Simulation summary

formula; space group; method; remark; D_calc [g/cm^3]
LaZn₃P₃; P6₃/mmc; r2SCAN; -; 4.96
BaFeRhP₂; I-4m2; r2SCAN; -; 6.06
HfAuGe2; P4/nmm; r2SCAN; -; 12.1
Bi₂CuTiS₅; Cmc2₁; r2SCAN+rVV10; -; 6.23
PuRh3; Pm-3m; r2SCAN; -; 14.2
ZrSnO₄; I4₁/a; r2SCAN; elastically unstable; 6.62
AgHfVO₅; C2/c; r2SCAN; -; 6.08
CaAu₄Zn; Cmcm; r2SCAN; -; 12.8
SrCoIrO₆; P312; r2SCAN+U; -; 6.14
Ag2Zn6Ga3; P-1; r2SCAN; -; 7.80
Ba2Ti5O9; Pmm2; r2SCAN+U; -; 5.49
La₂ZnS₄; P2₁/m; r2SCAN; -; 4.71
SrCoRuO₅; C2/c; r2SCAN+U; elastically unstable; 5.29
BaSrBiInO₆; F-43m; r2SCAN; -; 7.23
EuNiIO6; P312; r2SCAN; -; 6.25
CuZnGe2O6; C2/c; r2SCAN; elastically unstable; 5.52